* gaseous Ti(MeCp)(OtBu)3: PBE0-D3(BJ) shortest Ti-C distance (centre to ligand) 2.382 Å, longest Ti-C distance (centre to ligand) 2.452 Å, shortest Ti-O distance (centre to ligand) 1.795 Å, longest Ti-O distance (centre to ligand) 1.822 Å, intrinsic atomic orbital charge on the central Ti 1.42 e, Bader charge on the central Ti 2.20 e
* a-InGaZnO4 (cooling rate 270 K/ps), In atom (bonded to 6 O; 2.61 Å from the defect) at interstitial H (charge +1; as a hydroxyl; nearest metals Zn at 2.5 Å, Ga at 2.6 Å, In at 2.6 Å, Zn at 2.9 Å and In at 3.1 Å): HSE06 on r2SCAN geometries (remark: such values missed their lab check, which had only other elements; a learned potential made the glass) quadrupole coupling C_Q of ¹¹⁵In -160 MHz
* bare Co(0001), Cl atom (bonded to 3 Co of the surface; one of 3 alike) of reacted Si2Cl6 (split into Cl3Si2 (on Co) and 3 × Cl (on Co)), coverage 1.19 per nm²: RPBE ΔSCF on r2SCAN+rVV10 geometries (remark: its lab check passed, but had no case like this; other products may be lower) core-level Cl 2p3/2 binding energy (from the Fermi level, calibrated to one measured line) 198.52 eV
* proton bound to O at the 180° domain wall on (100) in tetragonal PbTiO3, strained to match SrTiO3 in a and b, defect carrying charge +1 at (0, 0.5, 0.5) in units of the non-polar parent's lattice vectors, sheet density of one defect per 65 Å² of wall, wall translated with a flat profile: PBEsol on r2SCAN+rVV10 geometries (remark: not checked against measurements; uncorrected for its images' field, which can attract the wall) barrier for the wall to step through the defect (easier direction) 0.252 eV, barrier for the wall to step through the defect (harder direction) 0.414 eV, highest overall climb for the wall to pass the defect (easier direction) 0.514 eV, highest overall climb for the wall to pass the defect (harder direction) 0.522 eV
* product adduct in the gas-phase ligand-exchange reaction of WO2Cl2 with AlI3 to give WO2ClI and AlClI2, singlet spin state: ωB97X-D3(BJ) entropy at 298 K and 1 bar relative to the separated reactants -177.0 J/(mol K), O-Al distance (additional bond between the two reactants) 1.84 Å, O-Al Mayer bond order (additional bond between the two reactants) 0.71, total Hirshfeld charge on the first reactant's atoms -0.03 e
* inward diffusion of O at the Al(111) surface, 2.0 O atoms/nm², from its most stable site on the surface to that up to 2.15 Å deep: BEEF-vdW on rescaled rev-vdW-DF2 geometries overall barrier (without zero-point energy) 1.89 eV
* bare amorphous Al2O3 surface, reaction AlCl3(py)* + 3 H* (on O) → Al vacancy holding 3 H + AlCl3(py)(g) (py = pyridine) at a top Al atom (originally bonded to 3 O), 1.11 nm² slab cell: HSE06-D3(BJ)//r2SCAN+rVV10 (remark: not checked against measurements; one patch of a glass that a learned potential made) desorption energy of the etch product 2.57 eV
* amorphous In-Ga-Zn oxide (In:Ga:Zn = 5:1:6), O atom (bonded to 2 In and 2 Zn; 3.14 Å from the defect) at an O vacancy (charge 0; the missing O was bonded to 1 In and 3 Zn; nearest metals In at 1.5 Å, Zn at 1.8 Å, Zn at 1.9 Å, Zn at 2.6 Å and Zn at 3.0 Å): r²SCAN (remark: not checked against measurements; a learned potential made the glass; with the core hole its sign may differ) initial-state O 1s binding-energy shift (relative to its element's mean in the defect-free film) 0.13 eV, initial-state O 1s binding-energy shift (relative to the same atom without the defect) -0.31 eV
* adsorbate-free Mo(110), reaction F* + SiF3* → SiF4 (ligand's removal by a reducing agent's fragment; following SiF4 → SiF3* + F*; the grafted Si is bonded to three Mo of the surface), in-plane supercell area 1.12 nm²: r2SCAN+rVV10 Bader charge of the reacting Si atom at the transition state 2.27 e
* methylated amorphous SiO2 with 2.8 Si-CH3/nm² and 1.4 OH/nm² (model of SiOCH), reaction O-H* + Ru(EtCp)2 → O-Ru(EtCp)* + EtCpH (Ru(EtCp)2 = bis(ethylcyclopentadienyl)ruthenium), lateral cell area 1.45 nm², under 10 Pa of gas: transition-state theory on ωB97M-V//r2SCAN+rVV10 (remark: r2SCAN+rVV10 missed its lab check on sticking probabilities; a higher saddle may lie on the way; one patch of a glass that a learned potential made; the product can fall back, so it assumes a further step that takes 1 s; the slab may have a lower form) log10 of the net rate per site in s⁻¹, ignoring competing reactions (150 °C) -19.5, log10 of the net rate per site in s⁻¹, ignoring competing reactions (250 °C) -15.1, log10 of the net rate per site in s⁻¹, ignoring competing reactions (350 °C) -12.5, log10 of the net rate per site in s⁻¹, ignoring competing reactions (450 °C) -10.9
* the gas-phase dissociation HfCp(OMe)2⁻ → Hf(OMe)2⁻ + Cp: ωB97M-V//ωB97X-D3(BJ) (remark: not checked against measurements; more diffuse functions might bind the anion more; the ion is at best metastable) dissociation energy at 0 K 3.97 eV
* Ru atom occupying an Ti site in amorphous TiB2, avg. over sites: r²SCAN (remark: not checked against measurements; a learned potential made the glass; sites were chosen for an easy hop of the host's atom) barrier to hop into a neighbouring Ti vacancy 1.66 eV